Computed values

Compound, Case, Functional, Remark, Y 3d XPS binding energy difference (solid vs. Fermi level minus gas-phase YF3 vs. vacuum level) [eV]
Ti3AlC(001)/monoclinic HfO2(001)/Ti3AlC(001), added Y atom (bonded to 6 O at 2.16 to 2.46 Å and 1 Al at 3.41 Å; 2.9 Å into the monoclinic HfO2(001) from the electrode's outer plane) at Y on Hf's site (2.9 Å into the monoclinic HfO2(001) from the electrode's outer plane) in a stack, LAK ΔSCF on r2SCAN geometries, "atoms' shifts narrowly missed their lab check; one small model of the interface; the stack's own moments are left out; a final state screened by an electron from the metal, up to 1 eV under the poorly screened one; the oxide's binding energies are probably too high", -8.20